Compound	Symmetry	Functional	Volume-specific absorption cross-section σ_abs/V of a small sphere in H₂O (400–700 nm) [μm²/μm³]	Volume-specific absorption cross-section σ_abs/V of a small sphere in H₂O (700–1350 nm) [μm²/μm³]
BaBi5	No. 65	r2SCAN+rVV10	12	3.5